| formula | case | theory | remark | result |
|---|---|---|---|---|
| the reaction CH3CH2I* → C2H5* + I* on Ru(0001) precovered with 2.9 PF3 per nm² | 1.02 nm² cell | harmonic transition-state theory on optB88-vdW//rev-vdW-DF2 | the same calculation in rev-vdW-DF2 missed its lab check on clean surfaces' barriers | log10(kf/s⁻¹) at 200 °C 7.6; log10(kf/s⁻¹) at 300 °C 8.4; log10(kf/s⁻¹) at 400 °C 9.0; log10(k_rev/s⁻¹) at 300 °C, per site at unit coverages -3.7 |
| the reaction CH3CH2I* → CH3CHI* + H* on Rh(111) precovered with 1.9 (MeCp) per nm² | 1.57 nm² cell | harmonic transition-state theory on rev-vdW-DF2 | this method missed its lab check on clean surfaces' barriers; only an estimate, as no saddle converged; further bonds break past the saddle | log10(kf/s⁻¹) at 200 °C 7.2; log10(kf/s⁻¹) at 300 °C 8.1; log10(kf/s⁻¹) at 400 °C 8.7 |
| loss of one H atom from adsorbed SiH(CH3)3 to the Ir(111) surface, leaving Si(CH3)3* and H*, at a silicon precoverage of 7.8 atoms per nm² | 1.03 nm² of surface per periodic cell | harmonic transition-state theory on r2SCAN+rVV10//rev-vdW-DF2 | the same calculation in rev-vdW-DF2 missed its lab check on clean surfaces' barriers; may be too fast, as any rise to the separated fragments isn't counted | log10(kf/s⁻¹) at 200 °C 10.5; log10(kf/s⁻¹) at 300 °C 10.7; log10(kf/s⁻¹) at 400 °C 10.8; reactive sticking coefficient at 300 °C (log10) -1.3 |
| decomposition of *CH3OH to *CH3 and *OH on C6H6-modified Mo(110) (C6H6 coverage 1.7 nm⁻²) | 1.75 nm² of surface per periodic cell | harmonic transition-state theory on rev-vdW-DF2 | this method missed its lab check on clean surfaces' barriers; the program warned about an electronic state | log10(kf/s⁻¹) at 200 °C 4.6; log10(kf/s⁻¹) at 300 °C 6.2; log10(kf/s⁻¹) at 400 °C 7.4; log10(k_rev/s⁻¹) at 300 °C, per site at unit coverages -10.5 |